DFT results

tetragonal intermetallic PtNi4Cu4(110) in #139, 10.7 Å film | rVV10 | mean density of states in a window of roughly ±0.2 eV centred on EF 1.329 states/eV per atom
SrNbO3 in Pnma, (001) surface, 11.3 Å film | r2SCAN+D3(BJ)-ATM | mean density of states in a window of roughly ±0.2 eV centred on EF 0.405 states/eV per atom
tetragonal NpAs2 (neptunium diarsenide) in #129, (100) surface, 5.9 Å film | PBEsol+SOC | mean density of states in a window of roughly ±0.2 eV centred on EF 1.819 states/eV per atom | max. atomic spin moment ms 3.006 Bohr magnetons | maximum absolute site-resolved orbital moment m_orb 3.338 Bohr magnetons
tetragonal intermetallic Sc4AgZn5(110) in #123, 4.6 Å film | PBEsol | mean density of states in a window of roughly ±0.2 eV centred on EF 1.060 states/eV per atom